Simulation summary

We ran harmonic transition-state theory on RPBE//rev-vdW-DF2 on I transfer from adsorbed SiIOH to the Mo/Si-terminated tetragonal MoSi₂(110) surface to give SiOH* and I* (remark: the saddle has no imaginary mode on a rigid slab) and found that its lg(k_fwd/s⁻¹) at 200 °C is 12.4, its lg(k_fwd/s⁻¹) at 300 °C is 12.4, its lg(k_fwd/s⁻¹) at 400 °C is 12.4 and its base-10 logarithm of the per-site reverse rate constant in s⁻¹ at 300 °C and unit coverages is 10.3.